First-principles data

RPBE run on stepped Nb(110) surface with a single Co adatom at a close-packed step (remark: the same calculation in r2SCAN+rVV10 missed its lab check on barriers; functionals disagree on its spin; the slab's magnetism may be an artefact) finished: energy barrier for adatom hops across the upper terrace = 0.357 eV, hopping activation energy along the base of the step = 0.392 eV, step-down diffusion barrier via the hopping mechanism, relative to the upper-edge site = 1.064 eV, ESB for a descending hop (descent transition state relative to terrace transition state) = 0.737 eV, step-descent barrier by exchange, from the upper step edge = 0.440 eV, Ehrlich-Schwoebel (ES) barrier, exchange mechanism, as descent saddle minus terrace saddle = 0.113 eV
RPBE//rev-vdW-DF2 run on reaction Ir(CH2CHCHCH2)(Cp)* → Ir(CH2CHCCH2)(Cp)* + H* on Ir(111) precovered with 7.4 O per nm², 1.61 nm² cell (remark: the reactant is unbound in this method, so this means little) finished: activation energy (Ea) relative to the adsorbed reactant state = 0.69 eV